Simulation summary

non-crystalline InGaZnO4, O atom (bonded to 1 In, 1 Ga and 1 Zn; 2.93 Å from the defect) at an O vacancy (charge +2; the missing O was bonded to 1 In, 2 Ga and 1 Zn; nearest metals Ga at 2.2 Å, Ga at 2.2 Å, In at 2.3 Å, Zn at 2.7 Å and In at 3.3 Å) | r²SCAN (remark: not checked against measurements; a learned potential made the glass; without the cell's charged background, about 0.2 eV higher per unit of positive charge; with the core hole its sign may differ) | initial-state ΔBE(O 1s) vs. the O mean in the defect-free film: 0.23 eV | initial-state chemical shift of the O 1s XPS binding energy from the same atom's defect-free value: 0.37 eV
surface reaction chain-C6(ads) → CCCC(ads) + C2(ads) on Ru(10-15), chain-C6: a chain of bare carbon atoms | r2SCAN+rVV10//rev-vdW-DF2 (remark: the same calculation in rev-vdW-DF2 missed its lab check) | reaction barrier measured from the adsorbed reactant: 0.96 eV
halite-type Al0.83Sc0.17N with lanthanum replacing 2.08% of the host cations, stress-free, one quasi-random Al39Sc8LaN48 cell | r2SCAN+rVV10 (remark: not checked against measurements) | unit-cell edge length a: 4.168 Å
clean (111) surface of iridium with adsorbed N,N-dimethyltrimethylsilylamine, coverage 0.98 per nm², intact | rev-vdW-DF2 | minimum N-Ir distance between adsorbate N and surface Ir: 2.36 Å
amorphous SiO2 with 4.1 OH per nm², NH3 adsorbed on a full inhibitor layer of bis(dimethylamino)dimethylsilane (bound by SiMe2(NMe2)2 + H* → SiC4H12N* + C2H7N; 2.1 per nm²), 1.45 nm² cell | transition-state theory on ωB97M-V//r2SCAN+rVV10 (remark: r2SCAN+rVV10 missed its lab check on layers' densities and losses; one patch of a glass that a learned potential made; the slab has a lower form) | lg(k_des/s⁻¹), molecular desorption, T = 150 °C: 12.9
adlayer of C2H4 on Si-terminated IrSi(011) (axes b < a < c), 1.57 nm² cell | rev-vdW-DF2 (remark: not checked against measurements; at best metastable in rev-vdW-DF2; a forced packing, past saturation) | average chemisorption or physisorption energy per adsorbate at 7.0 per nm², negative if bound: -0.68 eV
bare monoclinic HfO2(-111), C atom (bonded to 4 F) of intact adsorbed CF4, coverage 0.76 per nm² | r2SCAN+rVV10 | shortest C–F bond: 1.31 Å | d_max(C–F): 1.35 Å | perpendicular height above the outermost heavy atom of the adsorbate-free substrate: 2.1 Å
non-crystalline In2O3, O atom (bonded to 4 In at 2.15 to 2.19 Å), defect-free, quenched sample 1 | LAK on r2SCAN geometries (remark: such values missed their lab check; a learned potential made the glass) | ¹⁷O NMR quadrupolar coupling parameter C_Q: 2.18 MHz